## WMoO4 (space group P-421m)
PBEsol results
E_f: -2.01 eV per atom

## Sc4InN5 (space group R-3m), +1.6% biaxial strain in the (0001) plane
PBE results
a: 3.282 Å
lattice parameter c: 38.99 Å
ρ: 4.994 g/cc
⟨dNN⟩: 2.287 Å
minimum first-shell distance around In: 2.346 Å
maximum distance from In to its first-shell neighbors: 2.346 Å

## Ba4Zr3SnO12 (space group P4/mmm), +1% biaxial strain in the (001) plane
MACE-MPA-0 (machine-learned potential) results
minimum optical phonon frequency ω_min at the Γ point (imaginary modes negative): 52.50 1/cm

## RbNaPb2Br6 (space group P4/mmm)
LDA results
ρ: 4.371 g/cc
⟨dNN⟩: 3.112 Å
a: 5.744 Å
lattice parameter c: 11.54 Å
Br-site bond length averaged over the 2 nearest neighbours: 2.876 Å

## Gd1 O3 Y1 (space group P3m1, No. 156)
HSE06 results
magnetization M: 1.40 μB/atom

## O1 P1 Te2 Y2 (space group P-3m1, No. 164)
MACE-MPA-0 (machine-learned potential) results
minimum optical phonon frequency ω_min at the Γ point (imaginary modes negative): 66.47 1/cm

## Bi1 Cu3 Mn3 Sb2 (space group P3m1, No. 156)
PBEsol results
atomic volume: 18.4 Å3/atom

## Al3V3N8 (space group P-6), +1.5% shear strain between [1-100] and [0001]
LDA results
remark: doubtful
average DOS within approximately ±0.4 eV of the Fermi level: 0.166 states/eV per atom

## Si2N2O (space group Cmc21), -1.5% biaxial strain in the (010) plane
PBEsol results
electron band mass: 0.46 m₀

## C4 Nb1 Zr3 (space group Pm-3m, No. 221)
r²SCAN results
average DOS within approximately ±0.2 eV of the Fermi level: 0.197 states/eV per atom

## N3 V1 W2 (space group P-6m2, No. 187)
LDA results
E_f: -0.92 eV per atom

## Hf1 Mo1 Nb1 O8 V1 (space group Pmmm, No. 47)
r²SCAN results
calculated VBM–CBM gap: 0.00 eV

## Mg1 O6 Sn2 Zn1 (space group R3, No. 146), on the lattice of MgZnGe2O6
PBEsol results
calculated VBM–CBM gap: 2.62 eV

## O8 Si1 Sn1 Zn4 (space group I-4, No. 82)
r²SCAN results
calculated direct gap Eg,dir: 2.384 eV

## Mo3VS7Se (space group P3m1), -0.5% biaxial strain in the (0001) plane
HSE06 results
magnetization M: 0.08 μB/atom

## ordered In0.5Al0.5Sb (space group R3m, No. 160)
PBE+D3 results
minimum optical phonon frequency ω_min at the Γ point (imaginary modes negative): 38.52 1/cm

## D03 triiron aluminide, on the lattice of Fe3Ga
PBE results
remark: without LO-TO splitting
highest optical phonon frequency at Γ: 347 1/cm

## In2AlGaP2As2 (space group Fmm2)
PBEsol results
atomic volume: 24.0 Å3/atom

## Al1 In2 N6 Y3 (space group P31m, No. 157)
PBEsol results
hole conductivity effective mass (directional harmonic mean): 2.157 m₀

## Fe3 Mn1 (space group Pm-3m, No. 221)
BLYP results
remark: doubtful
calculated VBM–CBM gap: 0.00 eV

## As1 In3 P2 (space group I-4m2, No. 119)
vdW-DF2 results
remark: without LO-TO splitting
highest optical phonon frequency at Γ: 281 1/cm

## Li2CdSiO4 (space group C2221), +1.5% uniaxial strain along [001], other dimensions held
PBE results
remark: doubtful
hole conductivity effective mass (directional harmonic mean): 3.175 m₀

## wurtzite GaAs (space group P63mc), +1.5% biaxial strain in the (0001) plane
GFN1-xTB (tight binding) results
minimum optical phonon frequency ω_min at the Γ point (imaginary modes negative): 48.02 1/cm

## Li1 Sb3 Se8 (space group P2_1/c, No. 14), at 3 GPa
PBEsol results
ρ: 5.959 g/cc
⟨dNN⟩: 2.525 Å
Se-site bond length averaged over the 3 nearest neighbours: 2.716 Å

## IrCo3Si4 (space group R3)
r²SCAN results
remark: without LO-TO splitting
highest optical phonon frequency at Γ: 435 1/cm

## ordered AlSe0.5S0.5 (space group Pmn2_1, No. 31), +1.6% uniaxial strain along [100]
r²SCAN results
calculated direct gap Eg,dir: 2.018 eV

## Cd2 Mg6 S5 Se3 (space group P3m1, No. 156), +1.5% biaxial strain in the (0001) plane
PET-OMAD-S+D3(BJ) (machine-learned potential) results
atomic volume: 24.0 Å3/atom

## Co1 Ni3 (space group P6_3/mmc, No. 194)
PBEsol results
magnetization M: 0.92 μB/atom
experiment: Co1 Ni3 (Fm-3m): saturation moment per atom = 0.9 μB (extrapolated to 0 K and infinite field, magnetic induction)

## Co2 Ir1 (space group I4/mmm, No. 139)
LDA results
remark: not the ground state
average DOS within approximately ±0.2 eV of the Fermi level: 1.433 states/eV per atom
⟨vF⟩: 3.034 10⁵ m/s
spin polarization near EF: -10.74 %
highest spin moment of any atom: 1.567 μB

## Ba2CoMoO6 (space group Fm-3m), at 5 GPa
PBEsol results
magnetization M: 0.30 μB/atom

## Ba2 O6 Ti1 Zr1 (space group P4mm, No. 99), -2.4% biaxial strain in the (001) plane
rigid-ion Morse (force field) results
remark: doubtful
energy difference ΔE with respect to the unstrained lattice: 18.06 meV/atom
half-trace of the in-plane stress tensor (compression negative): -9.162 GPa

## Ga4P3As (space group Pmm2)
PET-MAD-S 1.6 (machine-learned potential) results
minimum optical phonon frequency ω_min at the Γ point (imaginary modes negative): 80.69 1/cm